DFT results

HSE gives Ag7Ir (Fm-3m, No. 225) (under 6 GPa) a D(E) averaged from about 0.2 eV below to about 0.2 eV above E_F of 0.311 states/eV per atom. MS1 gives Ni3Ga (I4/mmm) (remark: doubtful: the average over energy may be far from the value at the Fermi level itself, and can even change the other way) a D(E) averaged from about 0.2 eV below to about 0.2 eV above E_F of 1.442 states/eV per atom.